First-principles data

[r2SCAN+rVV10] Q³ α-cristobalite SiO2(101) surface (4.9 SiOH nm⁻²), band of the antisymmetric N-C stretch of CH3 bonded to N (mixed with the rock of CH3 bonded to N; one mode per cell) at the reacting site before the step O-Hf(C5H5)(NMe2)(OH)* + H2O → O-Hf(C5H5)(OH)2* + HNMe2 (earlier: HfCp(NMe2)3 binds at O-H and loses NMe2 as HNMe2, then H2O replaces the grafted group's NMe2 with OH, releasing HNMe2), 1.6 nm² surface cell: average length of the stretching bonds = 1.456 Å, Cartesian IFC between the bonded atoms in the bond direction = 19.7 eV/Å², contribution of the assigned motion to the band = 57 %